Computed values

| Formula | Space group | Case | Functional | Remark | Result |
|---|---|---|---|---|---|
| Cs3F2H4K3 | C2 | - | r2SCAN+D3(BJ)-ATM+SOC | - | harmonic mean of the directional hole effective masses 1.281 m_e |
| Al8As5PSb2 | R3m | - | GGA-PBEsol | - | harmonic mean of the directional hole effective masses 0.272 m_e |
| F6Ge4Te | R3 | - | rev-vdW-DF2 | doubtful | harmonic mean of the directional hole effective masses 0.506 m_e |
| Li2O4U | I4/mmm | - | rVV10+U | doubtful | harmonic mean of the directional hole effective masses 5.751 m_e |
| GaO4V | Pnc2 | - | r²SCAN | - | harmonic mean of the directional hole effective masses 2.412 m_e; polycrystalline shear modulus in the Voigt-Reuss-Hill approximation 71.02 GPa; VRH-averaged elastic modulus E 190.5 GPa; ν (Hill average) 0.341; longitudinal acoustic velocity (polycrystalline average) 7.498 km s⁻¹ |
| Al2AsIn3P4 | Imm2 | - | mBEEF | - | harmonic mean of the directional hole effective masses 0.272 m_e |
| C5FeS5 | C2/c | at 6 GPa | r2SCAN+rVV10 | - | harmonic mean of the directional hole effective masses 1.121 m_e |
| CdGeRb2Se4 | I-4 | - | r²SCAN | - | harmonic mean of the directional hole effective masses 0.806 m_e; median photon energy hν for optical transitions 5.504 eV |
| SnGa4S7 | Pc | +1% biaxial strain in the (001) plane | GGA-PBEsol | - | harmonic mean of the directional hole effective masses 1.363 m_e; E(ε) − E(0) 0.975 meV/atom; average in-plane stress (tensile positive) 0.769 GPa |
| InGaMgO4 | R3m | -0.8% biaxial strain in the (0001) plane | r²SCAN | doubtful | harmonic mean of the directional hole effective masses 2.712 m_e |
| Mg2SSe4TeZn4 | Cm | - | GGA-PBEsol | - | harmonic mean of the directional hole effective masses 0.332 m_e |
| C4H5BrClN3 | P-1 | external pressure of 0.5 GPa | HSE06+D3(BJ) | doubtful | harmonic mean of the directional hole effective masses 1.508 m_e |